DFT results

## Bi4 K1 Rb3 Sr4 (space group I4mm), +3.6% biaxial strain in the (001) plane
HSE06 results
lattice constant a: 8.396 angstrom
lattice constant c: 16.86 angstrom
crystallographic density D_x: 4.141 g cm⁻³
mean NN distance: 3.477 angstrom
minimum distance from Sr to its nearest neighbors: 3.387 angstrom
largest Sr–ligand distance in the first coordination shell: 3.412 angstrom

## ScZrNiZn (space group P4mm)
r²SCAN results
lattice constant a: 3.231 angstrom
lattice constant c: 6.575 angstrom
crystallographic density D_x: 6.296 g cm⁻³
mean NN distance: 2.787 angstrom
mean Ni–neighbor distance (8 nearest neighbors): 2.766 angstrom